Simulation summary

Formula & Symmetry & Case & Theory & Remark & Result \\
\hline
SrCuPtGe2 & I-4m2 & (100) surface, 6.4 Å film & HISS & - & computed E$_{gap}$ 0.00 eV \\
In2S5 & C2/m & - & r2SCAN+D3(BJ) & - & E$_{f}$ -0.39 eV/atom \\
(0 1 0) RbAgH$_{2}$Br$_{4}$ surface & I222, orthorhombic & 8.1 Å film & DFT (LDA) & doubtful: it includes the strain energy of another functional's geometry & E$_{surf}$ 0.21 J/m^2 \\
ReTe2 & - & (001) film, about 13 Å thick, with S for the outermost Te & DFT-HSE06 & - & computed E$_{gap}$ 0.00 eV \\
PtAu$_{3}$ intermetallic & C2/m, monoclinic & neutral interstitial H atom, 32-atom cell & DFT-r2SCAN & - & max. displacement of host atoms 0.120 Å \\
Sr$_{6}$ZnBi$_{2}$ intermetallic & P-62m, hexagonal & - & DFT (LDA) & - & density of states N(E) averaged over approximately E$_{F}$ ± 0.2 eV 0.585 states/eV per atom \\
TiV3O6 & R3 & - & OFR2 & - & magnetic moment 0.70 μB per atom \\
Mg$_{4}$GaSn$_{3}$ intermetallic & P4/mmm, tetragonal & neutral Ga on the Mg site (13-fold site), 32-atom cell & DFT-r2SCAN & doubtful & density of states N(E) averaged over approximately E$_{F}$ ± 0.4 eV 0.411 states/eV per atom \\
strontium lanthanum copper selenide (SrLaCuSe$_{3}$) & P2$_{1}$/m, monoclinic & (0 1 0) facet, 8.2 Å film & DFT-HSE06 & - & mean distance to the closest neighbouring atom 2.666 Å; slab thickness between the outermost nuclei 7.503 Å; minimum distance between any two atoms 2.349 Å \\
InGa5P6 & Pmm2 & - & DFT-r2SCAN & - & E$_{f}$ -0.49 eV/atom \\
H$_{2}$MnP$_{2}$O$_{7}$ & C2/c, monoclinic & Au-on-Mn substitution, 1 in 4 & DFT-r2SCAN & - & net μ$_{spin}$ per cell 14 μB; largest on-site spin moment 4.269 μB \\
(0 0 1) pyrite-type iron ditelluride surface & - & 6.2 Å film & r2SCAN+rVV10 & - & E$_{surf}$ 0.95 J/m^2 \\